Computed values

Compound & Space group & System & Functional & Remark & Result \\
\hline
V6Ga2C & - & (101) film, about 9 Å thick (on the ordered crystal's own axes) & DFT-r2SCAN & doubtful: the average over energy may be far from the value at the Fermi level itself, and can even change the other way & density of states within about 0.2 eV of the Fermi level 0.730 states/eV per atom \\
ScGe2 & Cmcm & (001) surface, 5.7 Å film & DFT-HSE06 & - & density of states within about 0.2 eV of the Fermi level 0.354 states/eV per atom \\
TiNb2Mo3 & Amm2 & (010) surface, 9.1 Å film & r²SCAN+D3(BJ) & - & density of states within about 0.2 eV of the Fermi level 0.970 states/eV per atom \\
(10-10)-oriented ZrCuAl surface & P-62m, hexagonal & film 22.7 angstroms in thickness & DFT-HSE06 & - & density of states within about 0.2 eV of the Fermi level 0.453 states/eV per atom \\
GeSiC & Cm, monoclinic & - & optB88-vdW & - & density of states within about 0.2 eV of the Fermi level 0.094 states/eV per atom \\
(100)-oriented CoPt$_{3}$Ni$_{2}$ surface & C2/m, monoclinic & film 12.9 angstroms in thickness & optB86b-vdW & - & density of states within about 0.2 eV of the Fermi level 1.393 states/eV per atom; spin polarisation near the Fermi level -60.03 %; largest spin moment on one atom 1.893 μB \\
Fe$_{2}$Rh$_{6}$B & Fm-3m, cubic & - & DFT-PBEsol & - & density of states within about 0.2 eV of the Fermi level 0.700 states/eV per atom; spin polarisation near the Fermi level 1.81 %; shear modulus (Hill average) 109.5 GPa; Young's modulus (Hill average) 286.3 GPa; elastic constant C11 380.6 GPa; elastic constant C12 180.5 GPa \\
(10-10)-oriented CoAl$_{6}$Ge$_{2}$ surface & P-62m, hexagonal & film 11.5 angstroms in thickness & DFT-PBEsol & - & density of states within about 0.2 eV of the Fermi level 0.403 states/eV per atom \\
(001)-oriented VNi$_{3}$ surface & Pmmn, orthorhombic & film 8.7 angstroms in thickness & DFT-PBEsol & - & density of states within about 0.2 eV of the Fermi level 0.959 states/eV per atom \\
CaC$_{12}$ & P6/mmm, hexagonal & sheet, 3-layer & DFT (LDA) & - & density of states within about 0.2 eV of the Fermi level 0.191 states/eV per atom \\
BaMg$_{2}$Au & - & (001) film, about 13 Å thick, orientation given in the ordered crystal's axes, with lithium in place of the outermost magnesium & DFT-HSE06 & - & density of states within about 0.2 eV of the Fermi level 0.552 states/eV per atom \\
(010)-oriented HfZrCoSi$_{2}$ surface & C2/m, monoclinic & film 7.7 angstroms in thickness & BEEF-vdW & - & density of states within about 0.2 eV of the Fermi level 0.945 states/eV per atom \\